Calculations on CuAl2 (θ phase) (211) twin boundary with In on Al sites (substituting for Al 0.7 Å from the boundary plane, one solute atom per 0.74 nm²) with r²SCAN (remark: not checked against measurements) yield a segregation energy relative to a substitutional site in bulk CuAl2 (negative = favorable segregation) of -0.04 eV.

Calculations on the reaction C2H5* + H* → C2H6(g) (recombinative desorption) at two neighbouring top atoms (N-C2H5 and N-H) on GaN(000-1) surface with spectator H adatoms away from the reaction site (H on three top atoms in four, 1.05 nm² cell) with r2SCAN+rVV10 (remark: not checked against measurements) yield an overall reaction energy, products separated of 3.83 eV.

Calculations on acetic acid adsorbed on a free monolayer of MoSe2 (coverage 0.66 per nm², intact) with r2SCAN+rVV10 yield an energy cost of deforming the surface to its adsorbed geometry of 0.00 eV, an adsorbate strain energy (distortion/interaction analysis) of 0.00 eV, an interaction term of the adsorption energy, with adsorbate and surface in their deformed geometries of -0.31 eV and a dispersion component of the adsorption energy from the nonlocal correlation functional of -0.21 eV.

With r2SCAN on r2SCAN+rVV10 geometries, we obtain for a free-standing (100) film of 6 cation layers cut from polar orthorhombic (Pca21) Hf0.5Zr0.5O2 (polar axis c, Hf and Zr in alternate planes, at +3% biaxial strain, bare) (remark: not checked against measurements; it may have no barrier to the lower form; only metastable) a vacuum level offset ΔE_vac (positive polar face minus negative polar face) of -0.43 eV.

With r2SCAN+rVV10, we obtain for the reaction Ta-N + HCl → Ta-Cl + H-N of one molecule with one Ta-N bond in vitreous Ta3N5 (at one 1.97 Å bond picked for a low transition state, with the attacked Ta bonded to 5 N, and the leaving N to 3 Ta at angles of 100° and 135° to the bond, in the product) (remark: a learned potential made the glass; other bonds change too; the molecule falls apart with no barrier; the attacked bond doesn't fully break) a separation between the Ta under attack and the departing N of 2.21 angstrom, a Ta–Cl_mol distance at the attacked Ta of 2.58 angstrom, a r(Cl_mol···H_transferred) of 2.09 angstrom and a distance between the leaving-group nitrogen and the transferring hydrogen of 1.03 angstrom.

Calculations on O vacancy near the amorphous La2O3/amorphous SiO2 interface (4.6 Å into the amorphous SiO2 from interface 2, at a site bonded to 2 Si) with HSE06 (remark: one site in one model; a metastable level; this method missed its lab check; includes rebonding) yield a vertical trap level E_T − E_V(a-La2O3) for charge -1 → 0 of 2.45 eV, a Franck-Condon relaxation energy in charge state 0 after the vertical transition from -1 of 2.21 eV and a mass-weighted distortion ΔQ (0/-1) of 7.2 amu^½ Å.

With rev-vdW-DF2, we obtain for the reaction WOF4* → WF4* + O* on Si-terminated tetragonal WSi2(112) precovered with 7.2 H per nm² (1.24 nm² cell) (remark: this method missed its lab check on clean surfaces' barriers; DFT didn't follow the whole path) an activation energy from the adsorbed reactant of 1.17 eV and a transition-state energy referenced to the vapour-phase reactant of 0.68 eV.

With r²SCAN, we obtain for cleavage through a sheet of V on Mo sites in the (001) plane of MoSi2 [I4/mmm] (C11b structure, 2.44 V per nm² or 1 per 4 primitive cells of the plane, neutral cell, cut between atomic planes 1.33 Å apart, with Si outermost on both sides) (remark: not checked against measurements) a change in relaxed work of separation per V atom (bulk-to-surface segregation energy, negative if embrittling) of -0.21 eV, a relative shift of the relaxed separation work from the pure-crystal value of -1.7 % and an ideal work of separation to form two relaxed surfaces of 4.84 J/m2.

Calculations on a C atom (bonded to 2 H and 2 C; one of 2 alike) of intact adsorbed Mg(EtCp)2 on hydroxylated α-Al2O3(0001), with 15.3 bridging OH per nm² (coverage 0.73 per nm²) with r2SCAN ΔSCF on r2SCAN+rVV10 geometries (remark: its lab check passed, but had no case like this; partly dissociated, with a bond stretched by over 18%) yield a C 1s binding energy (referenced to the vacuum level of the adsorbate-free surface, calibrated to one measured line) of 288.15 eV.

With rev-vdW-DF2, we obtain for Si-terminated TaSi2(10-12) with one Ta atom 0.8 Å below the surface replaced by Ir a height h of Ir above the top atoms of the bare surface of -1.06 angstrom, an Ir offset from the lattice site of 0.28 angstrom, an Ir–Si nearest-neighbour distance of 2.41 angstrom, an Ir–Ta nearest-neighbour distance of 3.00 angstrom, a net Bader charge of Ir of -1.33 e and a greatest distance moved by a host atom of 0.23 angstrom.

Calculations on vacancy-assisted sodium migration in W2C [P-31m, no. 162] (on W's site, paired with a vacancy of W) with RPBE on r2SCAN geometries (remark: not checked against measurements; activation energies built on it missed their lab check) yield a migration barrier in all three dimensions of 3.54 eV and a highest saddle-point energy for solute jumps, relative to the most stable solute–vacancy pair of 3.38 eV.

Calculations on an interstitial gallium atom in Mo2C [Pbcn, no. 60] with r²SCAN yield a Ga Bader charge of -0.10 e, an atomic magnetic moment of gallium of 0 μ_B, a V_rel of 15.2 Å³, a shortest gallium-carbon distance of 2.36 angstrom and a shortest gallium-molybdenum distance of 2.37 angstrom.